yttrium-doped HfO2 in the polar Pca2_1 phase, Y on 6.25% of cation sites with compensating V_O on 1.56% of O sites, (111) thin film under +3% epitaxial strain, equal biaxial, one Hf30Y2O63 SQS supercell, single-domain, Cartesian 1 along the longest lattice vector of the polar cell, 3 along +P with fluorite as the zero of polarization by DFT (r2SCAN) (remark: not checked against measurements) => piezoelectric stress coefficient e31 -5.83 C/m2, piezoelectric stress coefficient e32 -3.40 C/m2, piezoelectric stress coefficient e15 -0.75 C/m2, piezoelectric stress coefficient e24 0.58 C/m2
a-HfO2 with an OH site density of 6.7 sites/nm², reaction O-H* + HfCp(NMe2)3 → O-Hf(C5H5)(NMe2)2* + HNMe2 (HfCp(NMe2)3 = (cyclopentadienyl)tris(dimethylamido)hafnium) at a full inhibitor layer of butyl(dimethylamino)dimethylsilane (bound by SiMe2(nBu)(NMe2) + H* → SiC6H15* + C2H7N; 2.5 per nm²), less one molecule per cell,, 1.19 nm² periodic slab, gas held at 10 Pa by transition-state theory on rev-vdW-DF2//r2SCAN+rVV10 (remark: not checked against measurements; one patch of a glass that a learned potential made; with estimated vibrations) => Arrhenius Ea of the reaction from the adsorbed state at 250 °C 1.05 eV, log10(k/s⁻¹) from the adsorbed state at 250 °C -0.8, log10(k_rev/s⁻¹) at 250 °C 8.9, log10 of the reaction probability at 250 °C -12.8
cod/Ir(111), 1.03 nm² cell, cod: 1,5-cyclooctadiene by rev-vdW-DF2 (remark: at best metastable in rev-vdW-DF2; a forced packing, past saturation) => work function at a coverage of 4.8 per nm² 4.05 eV, mean atoms-in-molecules (Bader) net charge per adsorbate at 4.8 per square nanometre -0.18 e
HfCl4 on unpassivated, bare Co(0001), adsorbed without dissociation, 1.19/nm² by r2SCAN+rVV10 => total Bader charge summed over the adsorbate atoms, net of nuclear charge -0.55 e, work function shift upon adsorption -0.30 eV, adsorbate magnetic moment, Hirshfeld spin analysis, magnitude 0.28 μ_B